Simulation summary

Task: estimate the r²SCAN result for the (O_As + C_As) complex in aluminium arsenide (AlAs) (in its lowest form at each charge) (remark: the pair may not be bound; not checked against measurements).
Answer: relaxation volume at charge -2, Fermi level at the top of the valence band -51.3 Å^3, trace of the relaxation volume tensor for q = -2, E_F at the CBM -45.0 Å^3, (dE_f/dε_∥)_min over orientations, (001) biaxial strain, tension positive, q = -2, E_F = E_VBM 195 meV/%, max. slope of formation energy vs. (001) biaxial tensile strain across orientational variants of the defect, q = -2, E_F = VBM 371 meV/%, rate of change of the formation energy with uniaxial-stress tensile strain along [110], q = -2, Fermi energy at the valence band edge, lowest value over orientations 47 meV/% and strain coefficient of the formation energy (tension positive) for uniaxial loading along [110] with free lateral relaxation, most positive over orientations, charge -2, Fermi level at E_V 185 meV/%

Q: What does r²SCAN give for the (B_C + B_C) complex in 4H-carborundum (in its lowest form at each charge) (remark: not checked against measurements)?
A: The relaxation volume of the defect with charge 0 is 9.0 Å^3, the slope of the defect formation energy versus biaxial strain in the (001) plane (tensile positive) for charge state 0 is -132 meV/%, the minimum ∂E_form/∂ε over orientations, uniaxial tension along [100] with lateral relaxation, charge state 0 is -131 meV/% and the strain derivative of the defect formation energy for uniaxial stress along [100] (tensile strain positive), charge state 0, maximum over defect orientations is 104 meV/%.

Q: What does HSE06 give for interstitial Ge in θ-Al2O3 (C2/m) (in the lowest form on its migration path) (remark: not checked against measurements)?
A: The relaxation volume of the defect with charge 0 is 21.5 Å^3.

Q: What does r²SCAN give for an O_i center in columbium (Nb) (in the lowest form on its migration path) (remark: the same calculation in PBEsol missed its lab check)?
A: The relaxation volume ΔV_rel is 7.7 Å^3.

Q: What does r²SCAN give for interstitial Ag in beta-Ga2O3 (C2/m) (in the lowest form on its migration path) (remark: not checked against measurements)?
A: The relaxation volume at charge +1, Fermi level at the top of the valence band is 17.2 Å^3 and the trace of the relaxation volume tensor for q = +1, E_F at the CBM is 24.4 Å^3.

Task: estimate the DD-r2SCAN result for a Si_Hf center in ferroelectric orthorhombic hafnium(IV) oxide (in its lowest form at each charge) (remark: not checked against measurements).
Answer: relaxation volume at charge -1, Fermi level at the top of the valence band 3.3 Å^3 and trace of the relaxation volume tensor for q = -1, E_F at the CBM 1.5 Å^3

Q: What does HSE06 give for a Co_C center in cubic carbon (C) (Fd-3m) (in its lowest form at each charge)?
A: The relaxation volume of the defect with charge 0 is 7.7 Å^3, the min. slope of formation energy vs. (001) biaxial tensile strain across orientational variants of the defect, charge 0 is -462 meV/%, the upper bound over defect orientations of the formation energy change per unit tensile biaxial strain in the (001) plane, defect charge 0 is -366 meV/%, the minimum ∂E_form/∂ε over orientations, uniaxial tension along [110] with lateral relaxation, charge state 0 is -306 meV/% and the strain derivative of the defect formation energy for uniaxial stress along [110] (tensile strain positive), charge state 0, maximum over defect orientations is -152 meV/%.

Task: estimate the GGA-PBEsol result for the (V_Ru + Ge_Ru) complex in elemental ruthenium (Ru) (in the lowest form on its migration path) (remark: a rival form or path lies close; this method missed its lab check).
Answer: relaxation volume ΔV_rel -3.1 Å^3